Calculated properties

## non-crystalline HfO2 with 6.7 surface OH groups per square nanometer, reaction Hf(NMe2)4 → HfC8H24N4(H)* (in which the surface's O-H bond parts, with what it took from the surface in brackets; Hf(NMe2)4 = tetrakis(dimethylamido)hafnium) at a full inhibitor layer of butyltrihydroxysilane (bound by Si(nBu)(OH)3 + OH* → SiC4H11O3* + H2O; 4.2 per nm²), 1.19 nm² of surface per supercell
HSE06-D3(BJ)//r2SCAN+rVV10 results
remark: not checked against measurements; one patch of a glass that a learned potential made; the reference layer relaxed to a lower form
reaction energy before product desorption, relative to the separated reactants: -0.93 eV